First-principles data

We ran r²SCAN on GaPt2La2 [No. 65] and found that its lanthanum 5d occupation number per atom is 2.1, its La 5d-band center vs. EF (occupied states) is -2.78 eV, its lanthanum 4f occupation number per atom is 0.2, its La 4f-band center vs. EF (occupied states) is -2.29 eV, its platinum 5d occupation number per atom is 8.9 and its Pt 5d-band center vs. EF (occupied states) is -3.47 eV.
When SnTl2TeSe [No. 11] is calculated with r2SCAN+rVV10, the tellurium 5s occupation number per atom is 1.8, the Te 5s-band center vs. EF (occupied states) is -11.81 eV, the tellurium 5p occupation number per atom is 4.3, the Te 5p-band center vs. EF (occupied states) is -3.14 eV, the selenium 4p occupation number per atom is 4.5 and the Se 4p-band center vs. EF (occupied states) is -3.38 eV.
We ran r²SCAN on LaAuGa3 [I4mm] and found that its gallium 4s occupation number per atom is 1.1, its Ga 4s-band center vs. EF (occupied states) is -6.58 eV, its gallium 4p occupation number per atom is 2.1 and its Ga 4p-band center vs. EF (occupied states) is -3.34 eV.
When SnSr4Si3 [No. 25] is calculated with r²SCAN, the tin 5s occupation number per atom is 1.5, the Sn 5s-band center vs. EF (occupied states) is -7.64 eV, the tin 5p occupation number per atom is 3.6, the Sn 5p-band center vs. EF (occupied states) is -2.40 eV, the silicon 3p occupation number per atom is 3.6 and the Si 3p-band center vs. EF (occupied states) is -2.41 eV.
When CrPdSbO6 [No. 102] is calculated with r2SCAN+U, the palladium 4d occupation number per atom is 7.8, the occupied Pd 4d band centre relative to the VBM is -4.31 eV, the chromium 3d occupation number per atom is 4.0, the occupied Cr 3d band centre relative to the VBM is -2.38 eV, the antimony 5s occupation number per atom is 0.7 and the occupied Sb 5s band centre relative to the VBM is -8.96 eV.
We ran r2SCAN+rVV10 on C10H12N4O4 [No. 4] and found that its nitrogen 2p occupation number per atom is 3.6 and its occupied N 2p band centre relative to the VBM is -4.92 eV.
We ran r²SCAN on PbZn2Cs4Ge [No. 38] and found that its lead 6p occupation number per atom is 4.0, its occupied Pb 6p band centre relative to the VBM is -1.03 eV, its germanium 4s occupation number per atom is 1.7, its occupied Ge 4s band centre relative to the VBM is -7.53 eV, its germanium 4p occupation number per atom is 4.0 and its occupied Ge 4p band centre relative to the VBM is -1.27 eV.
When In5RhTb [No. 123] is calculated with r²SCAN, the indium 5p occupation number per atom is 1.9 and the In 5p-band center vs. EF (occupied states) is -3.39 eV.
When BiAu2P2 [No. 63] is calculated with r²SCAN, the phosphorus 3p occupation number per atom is 3.5 and the P 3p-band center vs. EF (occupied states) is -5.25 eV.
When MgMo2O10P2 [No. 1] is calculated with r2SCAN+U, the molybdenum 4d occupation number per atom is 3.8, the occupied Mo 4d band centre relative to the VBM is -3.61 eV, the phosphorus 3p occupation number per atom is 1.0, the occupied P 3p band centre relative to the VBM is -6.58 eV, the oxygen 2p occupation number per atom is 5.0 and the occupied O 2p band centre relative to the VBM is -4.17 eV.
When AgICl5 [P-1] is calculated with r2SCAN+rVV10, the silver 4d occupation number per atom is 9.5, the occupied Ag 4d band centre relative to the VBM is -3.53 eV, the iodine 5p occupation number per atom is 4.0, the chlorine 3p occupation number per atom is 5.4 and the occupied Cl 3p band centre relative to the VBM is -2.43 eV.
When Ca4PuH10 [R-3m] is calculated with r²SCAN, the plutonium 6d occupation number per atom is 2.2, the Pu 6d-band center vs. EF (occupied states) is -3.40 eV, the plutonium 5f occupation number per atom is 5.4, the Pu 5f-band center vs. EF (occupied states) is -0.96 eV, the hydrogen 1s occupation number per atom is 1.5 and the H 1s-band center vs. EF (occupied states) is -3.84 eV.
We ran r²SCAN on In2Ti [No. 123] and found that its titanium 3d occupation number per atom is 2.9, its Ti 3d-band center vs. EF (occupied states) is -1.45 eV, its indium 5s occupation number per atom is 1.1, its In 5s-band center vs. EF (occupied states) is -5.75 eV, its indium 5p occupation number per atom is 2.2 and its In 5p-band center vs. EF (occupied states) is -2.91 eV.
When C12H13NO4 [No. 2] is calculated with r2SCAN+rVV10, the carbon 2p occupation number per atom is 2.7, the occupied C 2p band centre relative to the VBM is -5.21 eV, the hydrogen 1s occupation number per atom is 0.7, the occupied H 1s band centre relative to the VBM is -5.82 eV, the oxygen 2p occupation number per atom is 4.4 and the occupied O 2p band centre relative to the VBM is -4.07 eV.
When La2NiPd4Ga3 [P-4m2] is calculated with r²SCAN, the palladium 4d occupation number per atom is 9.2, the Pd 4d-band center vs. EF (occupied states) is -3.48 eV, the gallium 4s occupation number per atom is 1.2, the Ga 4s-band center vs. EF (occupied states) is -6.68 eV, the gallium 4p occupation number per atom is 2.1 and the Ga 4p-band center vs. EF (occupied states) is -2.75 eV.
We ran r2SCAN+rVV10 on KCeTe4 [P4/nbm] and found that its potassium 3p occupation number per atom is 6.0, its occupied K 3p band centre relative to the VBM is -14.32 eV, its cerium 5d occupation number per atom is 2.0, its cerium 4f occupation number per atom is 1.2, its occupied Ce 4f band centre relative to the VBM is -0.34 eV and its tellurium 5s occupation number per atom is 1.8.
When Cr2Tl3KO8 [No. 164] is calculated with r²SCAN, the chromium 3d occupation number per atom is 3.9, the occupied Cr 3d band centre relative to the VBM is -3.75 eV, the oxygen 2p occupation number per atom is 4.7 and the occupied O 2p band centre relative to the VBM is -2.17 eV.
When Y3Ba2Se6 [No. 12] is calculated with r2SCAN+rVV10, the barium 5p occupation number per atom is 6.0, the Ba 5p-band center vs. EF (occupied states) is -14.62 eV, the yttrium 4d occupation number per atom is 1.9, the selenium 4p occupation number per atom is 4.9 and the Se 4p-band center vs. EF (occupied states) is -4.07 eV.
When C12H11Br2CuN3 [P21] is calculated with r2SCAN+rVV10, the hydrogen 1s occupation number per atom is 0.7, the occupied H 1s band centre relative to the VBM is -6.45 eV, the bromine 4p occupation number per atom is 5.3 and the occupied Br 4p band centre relative to the VBM is -2.39 eV.
When RbK3Zn4Br12 [R32] is calculated with r2SCAN+rVV10, the rubidium 4p occupation number per atom is 6.0, the occupied Rb 4p band centre relative to the VBM is -9.13 eV, the potassium 3p occupation number per atom is 6.0, the occupied K 3p band centre relative to the VBM is -11.56 eV, the zinc 3d occupation number per atom is 10 and the occupied Zn 3d band centre relative to the VBM is -5.32 eV.
We ran r²SCAN on In3ZnLa4 [No. 123] and found that its indium 5s occupation number per atom is 1.2, its In 5s-band center vs. EF (occupied states) is -5.25 eV, its indium 5p occupation number per atom is 2.0 and its In 5p-band center vs. EF (occupied states) is -1.35 eV.
We ran r2SCAN+rVV10 on TlK4Cl5 [No. 71] and found that its potassium 3p occupation number per atom is 6.0, its occupied K 3p band centre relative to the VBM is -12.08 eV, its thallium 6s occupation number per atom is 1.9, its occupied Tl 6s band centre relative to the VBM is -3.19 eV, its thallium 6p occupation number per atom is 0.8 and its chlorine 3p occupation number per atom is 5.7.
When Ca2NiRhGe4 [Amm2] is calculated with r²SCAN, the germanium 4p occupation number per atom is 3.0 and the Ge 4p-band center vs. EF (occupied states) is -3.26 eV.
We ran r²SCAN on Zn2ScGe2 [No. 63] and found that its germanium 4p occupation number per atom is 3.0 and its Ge 4p-band center vs. EF (occupied states) is -3.19 eV.